First-principles data

## monoclinic KVOBr4 (space group C2)
r²SCAN+rVV10 shifted to the HSE06 gap results
long-wavelength refractive index: 2.24
high-frequency dielectric constant ε∞: 5.03
index of refraction n for 589 nm light: 2.96
birefringence in the long-wavelength limit: 0.425
birefringence Δn at 589 nm: 1.679
direct absorption onset at α = 1 μm⁻¹: 1.95 eV

## monoclinic Cs2RbSn2F7 (space group C2/m)
r²SCAN shifted to the HSE06 gap results
long-wavelength refractive index: 1.62
high-frequency dielectric constant ε∞: 2.62
index of refraction n for 589 nm light: 1.65
birefringence in the long-wavelength limit: 0.035
birefringence Δn at 589 nm: 0.043
Abbe number (νd): 25

## BaEuI2F2 (space group P4mm)
r²SCAN+rVV10 shifted to the HSE06 gap results
long-wavelength refractive index: 1.87
high-frequency dielectric constant ε∞: 3.50
index of refraction n for 589 nm light: 1.91
birefringence in the long-wavelength limit: 0.030
birefringence Δn at 589 nm: 0.031
Abbe number (νd): 32

## K2Cu(CO3)2 (space group Fdd2)
r²SCAN shifted to the HSE06 gap results
long-wavelength refractive index: 1.60
high-frequency dielectric constant ε∞: 2.56
index of refraction n for 589 nm light: 1.63
birefringence in the long-wavelength limit: 0.171
birefringence Δn at 589 nm: 0.194
Abbe number (νd): 30

## monoclinic KCu7CdO2(SeO3)2Cl9 (space group C2/m)
r²SCAN shifted to the HSE06 gap results
long-wavelength refractive index: 1.93
high-frequency dielectric constant ε∞: 3.74
index of refraction n for 589 nm light: 2.02
birefringence in the long-wavelength limit: 0.024
birefringence Δn at 589 nm: 0.048
Abbe number (νd): 11

## monoclinic TlV5S8 (space group Cm)
r²SCAN shifted to the HSE06 gap results
long-wavelength refractive index: 3.43
high-frequency dielectric constant ε∞: 11.8
index of refraction n for 589 nm light: 3.38
birefringence in the long-wavelength limit: 0.276
birefringence Δn at 589 nm: 0.661
direct absorption onset at α = 1 μm⁻¹: 1.48 eV

## Gd3ONTe2 (space group Pnma)
r²SCAN shifted to the HSE06 gap results
long-wavelength refractive index: 2.72
high-frequency dielectric constant ε∞: 7.40
index of refraction n for 589 nm light: 3.11
birefringence in the long-wavelength limit: 0.106
birefringence Δn at 589 nm: 0.452
direct absorption onset at α = 1 μm⁻¹: 1.69 eV

## rhombohedral CaAg6F8 (space group R-3)
r²SCAN shifted to the HSE06 gap results
long-wavelength refractive index: 1.82
high-frequency dielectric constant ε∞: 3.30
index of refraction n for 589 nm light: 1.87
birefringence in the long-wavelength limit: 0.009
birefringence Δn at 589 nm: 0.005
direct absorption onset at α = 1 μm⁻¹: 2.76 eV

## anti-K2NiF4-type Sr4P2O
r²SCAN+rVV10 shifted to the HSE06 gap results
long-wavelength refractive index: 2.51
high-frequency dielectric constant ε∞: 6.28
index of refraction n for 589 nm light: 2.91
birefringence in the long-wavelength limit: 0.084
birefringence Δn at 589 nm: 0.295
direct absorption onset at α = 1 μm⁻¹: 1.99 eV

## GdSc3(BO3)4 (space group R32)
r²SCAN shifted to the HSE06 gap results
long-wavelength refractive index: 1.74
high-frequency dielectric constant ε∞: 3.02
index of refraction n for 589 nm light: 1.75
birefringence in the long-wavelength limit: 0.053
birefringence Δn at 589 nm: 0.055
Abbe number (νd): 71

## rhombohedral Tl3Ce3PaS8 (space group R-3m)
r²SCAN+rVV10 shifted to the HSE06 gap results
long-wavelength refractive index: 2.36
high-frequency dielectric constant ε∞: 5.57
index of refraction n for 589 nm light: 2.41
birefringence in the long-wavelength limit: 0.071
birefringence Δn at 589 nm: 0.046
direct absorption onset at α = 1 μm⁻¹: 1.95 eV

## monoclinic C11H11Br2N2Sb (space group P2_1/m)
r²SCAN+rVV10 shifted to the HSE06 gap results
long-wavelength refractive index: 1.94
high-frequency dielectric constant ε∞: 3.78
index of refraction n for 589 nm light: 2.04
birefringence in the long-wavelength limit: 0.484
birefringence Δn at 589 nm: 0.588
Abbe number (νd): 12

## monoclinic BaCoF5 (space group C2/m)
r²SCAN+U shifted to the HSE06 gap results
long-wavelength refractive index: 1.62
high-frequency dielectric constant ε∞: 2.63
index of refraction n for 589 nm light: 1.64
birefringence in the long-wavelength limit: 0.103
birefringence Δn at 589 nm: 0.116
Abbe number (νd): 36

## monoclinic NaIn(PO4)F (space group C2/c)
r²SCAN shifted to the HSE06 gap results
long-wavelength refractive index: 1.60
high-frequency dielectric constant ε∞: 2.55
index of refraction n for 589 nm light: 1.61
birefringence in the long-wavelength limit: 0.023
birefringence Δn at 589 nm: 0.025
Abbe number (νd): 67

## K2PaNp2Se6 (space group C2/m)
r²SCAN+rVV10 shifted to the HSE06 gap results
long-wavelength refractive index: 2.31
high-frequency dielectric constant ε∞: 5.33
index of refraction n for 589 nm light: 2.56
birefringence in the long-wavelength limit: 0.346
birefringence Δn at 589 nm: 0.604
direct absorption onset at α = 1 μm⁻¹: 2.19 eV

## cubic perovskite RbHgF3 (space group Pm-3m)
r²SCAN shifted to the HSE06 gap results
long-wavelength refractive index: 1.61
high-frequency dielectric constant ε∞: 2.59
index of refraction n for 589 nm light: 1.63
direct absorption onset at α = 1 μm⁻¹: 5.16 eV
calculated absorption onset energy minus bandgap: 2.83 eV
direct absorption onset at α = 10 μm⁻¹: 5.38 eV

## orthorhombic C3H7MnNO6 (space group Pna2_1)
r²SCAN+U+rVV10 shifted to the HSE06 gap results
long-wavelength refractive index: 1.59
high-frequency dielectric constant ε∞: 2.53
index of refraction n for 589 nm light: 1.61
birefringence in the long-wavelength limit: 0.014
birefringence Δn at 589 nm: 0.015
Abbe number (νd): 52

## orthorhombic GaSnON (space group Pca2_1)
r²SCAN+rVV10 shifted to the HSE06 gap results
long-wavelength refractive index: 2.34
high-frequency dielectric constant ε∞: 5.45
index of refraction n for 589 nm light: 2.49
birefringence in the long-wavelength limit: 0.010
birefringence Δn at 589 nm: 0.005
direct absorption onset at α = 1 μm⁻¹: 3.27 eV

## orthorhombic ordered KBr0.75Cl0.25 (space group Cmmm)
r²SCAN+rVV10 shifted to the HSE06 gap results
long-wavelength refractive index: 1.60
high-frequency dielectric constant ε∞: 2.55
index of refraction n for 589 nm light: 1.62
birefringence in the long-wavelength limit: 0.001
birefringence Δn at 589 nm: 0.001
Abbe number (νd): 41

## α-NaFeO2-type SrHfN2 (space group R-3m)
r²SCAN shifted to the HSE06 gap results
long-wavelength refractive index: 2.77
high-frequency dielectric constant ε∞: 7.69
index of refraction n for 589 nm light: 3.36
birefringence in the long-wavelength limit: 0.067
birefringence Δn at 589 nm: 0.106
direct absorption onset at α = 1 μm⁻¹: 1.85 eV

## monoclinic C13H9BF2N2O (space group Cc)
r²SCAN+rVV10 shifted to the HSE06 gap results
long-wavelength refractive index: 1.99
high-frequency dielectric constant ε∞: 3.96
index of refraction n for 589 nm light: 2.47
birefringence in the long-wavelength limit: 0.616
birefringence Δn at 589 nm: 1.198
direct absorption onset at α = 1 μm⁻¹: 2.34 eV

## RbK2OI (space group P4/mmm)
r²SCAN+rVV10 shifted to the HSE06 gap results
long-wavelength refractive index: 1.73
high-frequency dielectric constant ε∞: 3.01
index of refraction n for 589 nm light: 1.83
birefringence in the long-wavelength limit: 0.019
birefringence Δn at 589 nm: 0.058
direct absorption onset at α = 1 μm⁻¹: 2.23 eV

## HgAl2TeSe3 (space group P1)
r²SCAN+rVV10 shifted to the HSE06 gap results
long-wavelength refractive index: 2.62
high-frequency dielectric constant ε∞: 6.84
index of refraction n for 589 nm light: 2.90
birefringence in the long-wavelength limit: 0.101
birefringence Δn at 589 nm: 0.183
direct absorption onset at α = 1 μm⁻¹: 2.32 eV

## LaCrO3 (space group Pnma)
r²SCAN+U shifted to the HSE06 gap results
long-wavelength refractive index: 2.17
high-frequency dielectric constant ε∞: 4.71
index of refraction n for 589 nm light: 2.22
birefringence in the long-wavelength limit: 0.020
birefringence Δn at 589 nm: 0.021
Abbe number (νd): 35